Calculated properties

formula  space group  case  functional  remark  one third of the trace of the ¹⁰¹Ru hyperfine tensor [MHz]  dipolar hyperfine coupling T of ruthenium-101 (A∥ = a_iso + 2T) [MHz]
rutile SnO2  P4_2/mnm  Ru-on-Sn substitution (Ru_Sn), charge +1, spin 3/2, about D2h symmetry, nucleus: Ru with 6 O at 1.95 to 1.98 Å, part of the defect and with the most spin  PBEsol on HSE06 geometries  transition-metal guests' couplings missed their lab check; the orbital term is left out, and may be large  41.0  -1.45